Calculated properties

crystal, symmetry, method, result
IrZnZr2, #11, r²SCAN, "ε″ (interband, 3 eV) 14; ε″ (interband, 5 eV) 11"
AuGe3Pt4Y2, #115, r²SCAN, unscreened free-carrier plasma energy ħω_p 4.02 eV; lowest of the three principal unscreened plasma energies 2.95 eV; lowest plasmon energy 15.56 eV; −Re(ε)/Im(ε) at a wavelength of 633 nm 0.33; solar absorptivity of the opaque material 43 %; daylight transmittance of a 10 nm film 40 %
AlAu4In, #12, r²SCAN, intraband plasma frequency 7.32 eV; square root of the mean-square Fermi velocity 11.7 ×10⁵ m/s; resistivity–mean free path product (ρλ) 11.4 ×10⁻¹⁶ Ω m²; plasma frequency along the direction where it is lowest 7.05 eV; largest principal value of ω_p 7.47 eV; electrical resistivity times electron mean free path (ρ·λ) for transport along the best axis 11.1 ×10⁻¹⁶ Ω m²
Ga8Mg3, #12, r²SCAN, mean atomic volume 18.3 Å3/atom